When Cl on O's site next to Si on Al's site in α-Al2O3 (space group R-3c) (charge -1, spin 1/2, about C1 symmetry, nucleus: Al with 6 O at 1.87 to 2.21 Å, 2.48 Å from the atom with the most spin) is calculated with PBEsol on HSE06 geometries, the quadrupole coupling constant CQ(²⁷Al) is 0.61 MHz and the Voronoi spin population of the atom is 0.052 electrons.
We ran HSE06 on the Ti–C complex (Ti_Al–C_N) in wurtzite AlN (charge +1, spin 1/2, about C3v symmetry, nucleus: Al with 3 N at 1.87 to 1.89 Å and 1 C at 1.98 Å, 1.98 Å from the atom with the most spin, mean of 3 alike) and found that its quadrupole coupling constant CQ(²⁷Al) is 3.67 MHz, its electric field gradient asymmetry parameter is 0.80, its Voronoi spin population of the atom is 0.007 electrons, its Ns↑ − Ns↓ in the atom's PAW sphere is -0.002 electrons and its d-orbital spin population in the atom's PAW sphere is 0.005 electrons.